Calculated properties

Q: What does PBEsol, harmonic give for Ni2Pt3 in P4/m?
A: The lowest Γ-point optical phonon frequency (PBEsol, negative if imaginary) is 94 cm^-1, the highest Γ-point phonon frequency without LO-TO splitting (PBEsol) is 235 cm^-1, the min ωph(q) over cell-doubling q (PBEsol, < 0 if imaginary) is 58 cm^-1, the largest imaginary phonon frequency from PBEsol (shown as negative, 0 if none) is 0 cm^-1, the highest phonon frequency calculated with PBEsol is 247 cm^-1 and the centroid of the PBEsol phonon density of states is 152 cm^-1.